First-principles data

Compound  System  Method  Remark  ΔZPE of the forward barrier for H [eV]  Zero-point energy of the transition state minus that of the reactant state, with deuterium [eV]  Zero-point energy correction to the reverse barrier for hydrogen [eV]  ΔZPE of the reverse barrier with deuterium [eV]  ΔZPE of reaction for H [eV]  ΔZPE of reaction for D [eV]
O vacancy near the SiO2/strained-Si0.75Ge0.25(001) interface, strain set by Si  0.9 Å into the Si0.75Ge0.25 from interface 1, total charge 0, reaction: among the atoms of Si-Si + NH3, a step that breaks N-H and forms Si-H  r²SCAN  one path at one site in one model; a more direct path may be much lower; only H's modes are counted; not checked against measurements  -0.194  -0.137  -0.066  -0.047  -0.128  -0.090
oxygen vacancy close to the Si(001)–SiO2 interface in structural model 3  0.1 Å into the amorphous SiO2 from interface 1, total charge 0, reaction: Si-Si + NH3 → Si-NH2 + H-Si  r²SCAN  one path at one site in one model; the bonds that change differ from those named; only H's modes are counted, with one too many at the saddle; not checked against measurements  -0.057  -0.040  0.091  0.064  -0.148  -0.105